DFT results

Task: estimate the r2SCAN+rVV10 result for a surface Al atom (bonded to 6 Ru and 3 Al, and to O of the adsorbate; level with the adsorbate-free surface's top heavy atom; one of 2 alike) beside intact adsorbed acetone on pristine RuAl(110) (adsorbed at an areal density of 1.00/nm²).
Answer: shortest Al-Ru bond distance 2.54 angstrom, maximum bond distance r_max(Al–Ru) 2.68 angstrom, minimum bond distance r_min(Al–Al) 2.91 angstrom, maximum bond distance r_max(Al–Al) 3.01 angstrom and length of the Al-O bond to the adsorbed species 2.05 angstrom